First-principles data

| crystal | case | theory | remark | result |
|---|---|---|---|---|
| 2D α-In$_2$Se$_3$-like AlInSe$_2$Te with the bottom-to-top atomic sequence Se-Al-Te-In-Se | polar form = fourfold metal below, reversed form = fourfold metal above, evaluated at the polar form's lattice | GGA-PBEsol | not checked against measurements; the polar form is unstable | valence band edge referenced to the upper vacuum level -4.721 eV; E$_{CBM}$ − E$_{vac}$ (top side) -4.156 eV |
| bilayer of WSiGeN4 (N-Si-N-W-N-Ge-N from the bottom) on WSi2N4 in AbBcBbA BaAcAaB stacking | anion positions in capital letters, lowest plane first, strained to remove the lattice mismatch | rev-vdW-DF2 | not checked against measurements | valence band edge referenced to the upper vacuum level -5.775 eV; E$_{CBM}$ − E$_{vac}$ (top side) -3.954 eV |
| single layer of NbOI$_2$-type NbOI$_2$ | +2% uniaxial strain along the halogen-bridged axis, other axis clamped, relaxed from a polar start | r2SCAN+rVV10 | not checked against measurements | valence band maximum relative to the vacuum above (at X) -5.509 eV; E$_{CBM}$ at Γ w.r.t. the vacuum above the top surface -4.453 eV |
| a parallel bilayer of MgI2 in AbC BcA stacking | sites lettered from the bottom, anions in capitals | r2SCAN+rVV10 | not checked against measurements | absolute Γ-point VBM position (referenced to the vacuum above) -6.710 eV; contribution of layer 1 from the bottom to the valence band maximum 50 %; contribution of layer 2 from the bottom to the valence band maximum 50 %; E$_{CBM}$ at M w.r.t. the vacuum above the top surface -2.675 eV; layer-resolved CBM weight (layer 1, numbered bottom to top) 50 %; layer-resolved CBM weight (layer 2, numbered bottom to top) 50 % |